With MACE-MPA-0 (machine-learned potential), we obtain for ordered InGa0.5Al0.5Se3 in P-6m2 a lowest optical phonon frequency at Γ (imaginary shown as negative) of -82.01 cm-1.

Calculations on La2Ag4ZnGa in R-3m with PET-MAD-S 1.6 (machine-learned potential) yield a lowest optical phonon frequency at Γ (imaginary shown as negative) of 21.30 cm-1.

With PBEsol, we obtain for cubic strontium fluoride in Fm-3m (biaxially strained by +2.4% in the (110) plane, cell otherwise fixed) a lowest optical phonon frequency at Γ (imaginary shown as negative) of 180.5 cm-1 and a relative permittivity εr (electronic contribution, averaged over directions) of 2.246. As measured, unstrained SrF2 (Fm-3m) has an electronic permittivity of 2.08 (square of refractive index, labelled sodium D line).

Calculations on rock-salt ZrN in Fm-3m (+2.25% uniaxial strain along [001]) with PBEsol yield a lowest optical phonon frequency at Γ (imaginary shown as negative) of 440.4 cm-1.

With PBEsol, we obtain for alpha′-Ag3In (external pressure of 15 GPa) a lowest optical phonon frequency at Γ (imaginary shown as negative) of 129.0 cm-1.

With PBEsol, we obtain for LiCaGaAs2 in P3m1 (-2.4% biaxial strain in the (0001) plane) a lowest optical phonon frequency at Γ (imaginary shown as negative) of 84.35 cm-1.

With GFN1-xTB (tight binding), we obtain for InAs (indium arsenide) (ε_biax = -1.5% in the (001) plane) a lowest optical phonon frequency at Γ (imaginary shown as negative) of 230.7 cm-1.

With r2SCAN, we obtain for CoNiSi4 in P4/mmm a lowest optical phonon frequency at Γ (imaginary shown as negative) of 194.5 cm-1.

With MACE-MPA-0+D3(BJ) (machine-learned potential), we obtain for La2Si2O7 in Fd-3m (-1.6% uniaxial strain along [001]) a lowest optical phonon frequency at Γ (imaginary shown as negative) of 51.01 cm-1.

Calculations on ordered CsAuBr2.5I0.5 in Fmm2 with PET-MAD-S 1.6 (machine-learned potential) yield a lowest optical phonon frequency at Γ (imaginary shown as negative) of 14.24 cm-1.

Calculations on ScIn2BN4 in C2/m with MACE-MPA-0 (machine-learned potential) yield a lowest optical phonon frequency at Γ (imaginary shown as negative) of -693.3 cm-1.

With Stillinger-Weber (force field), we obtain for mercury zinc sulfide (HgZn2S3) in P6_3mc a lowest optical phonon frequency at Γ (imaginary shown as negative) of 29.16 cm-1.

With PET-OMAD-S (machine-learned potential), we obtain for NiAs-type PtSn in P63/mmc a lowest optical phonon frequency at Γ (imaginary shown as negative) of 79.42 cm-1.

With PBE, we obtain for Zr2CN in P4/mmm a lowest optical phonon frequency at Γ (imaginary shown as negative) of 209.2 cm-1.

With GFN1-xTB (tight binding), we obtain for WZ indium phosphide a lowest optical phonon frequency at Γ (imaginary shown as negative) of 46.24 cm-1.

Calculations on Sn2N2S in P6_3/mmc with PET-MAD-S 1.6 (machine-learned potential) yield a lowest optical phonon frequency at Γ (imaginary shown as negative) of -37.47 cm-1.

Calculations on a 2D form of ZnGeI6 with LDA yield a lowest optical phonon frequency at Γ (imaginary shown as negative) of 38.10 cm-1.

With PBEsol, we obtain for ordered AlSb0.25P0.25As0.5 in Pm (ε_biax = -3% in the (001) plane) a lowest optical phonon frequency at Γ (imaginary shown as negative) of 42.79 cm-1.

Calculations on AgAuB4C4 in P2/m with PET-MAD-S 1.6 (machine-learned potential) yield a lowest optical phonon frequency at Γ (imaginary shown as negative) of 26.99 cm-1.

With PBEsol, we obtain for ordered Ga0.5Al0.5As0.5Sb0.5 in R3m (ε_biax = +2% in the (10-10) plane) a lowest optical phonon frequency at Γ (imaginary shown as negative) of 55.20 cm-1.

With PBEsol, we obtain for a 2D form of WSSe (-2.4% in-plane biaxial strain) a lowest optical phonon frequency at Γ (imaginary shown as negative) of 203.8 cm-1.

Calculations on cristobalite-like boron phosphate (biaxially strained by +2.25% in the (001) plane, cell otherwise fixed) with r2SCAN yield a lowest optical phonon frequency at Γ (imaginary shown as negative) of 219.5 cm-1.

With WC, we obtain for RhCd2 in P4/mmm (+1.6% biaxial strain in the (001) plane) a lowest optical phonon frequency at Γ (imaginary shown as negative) of 81.18 cm-1.

Calculations on Si3Ge5 in P-43m (-0.5% biaxial strain in the (001) plane) with LDA yield a lowest optical phonon frequency at Γ (imaginary shown as negative) of 88.05 cm-1.

Calculations on Zr2N2O in P2_1/m with r2SCAN yield a lowest optical phonon frequency at Γ (imaginary shown as negative) of 38.62 cm-1.

With LDA, we obtain for GaAl2AsSb2 in P3m1 a lowest optical phonon frequency at Γ (imaginary shown as negative) of 44.53 cm-1.

With MACE-MPA-0 (machine-learned potential), we obtain for a 2D form of WSeTe (+3% in-plane biaxial strain) a lowest optical phonon frequency at Γ (imaginary shown as negative) of 127.8 cm-1.

Calculations on Cr3TaCN3 in P3m1 (+0.8% uniaxial strain along [0001]) with PET-MAD-S 1.6 (machine-learned potential) yield a lowest optical phonon frequency at Γ (imaginary shown as negative) of 136.5 cm-1.

Calculations on InGaAlSb3 in P3m1 (+0.5% biaxial strain in the (0001) plane) with PBE yield a lowest optical phonon frequency at Γ (imaginary shown as negative) of 34.86 cm-1.

With MACE-MPA-0 (machine-learned potential), we obtain for strontium titanium ruthenium oxide (Sr2TiRuO6) in I4/m a lowest optical phonon frequency at Γ (imaginary shown as negative) of 14.38 cm-1.

With SevenNet-0 (machine-learned potential), we obtain for ordered GeS0.25Se0.375Te0.375 in Pmm2 a lowest optical phonon frequency at Γ (imaginary shown as negative) of -142.3 cm-1.

Calculations on rock-salt ScN in Fm-3m (+2% biaxial strain in the (001) plane, other dimensions held) with SevenNet-l3i5 (machine-learned potential) yield a lowest optical phonon frequency at Γ (imaginary shown as negative) of 273.3 cm-1.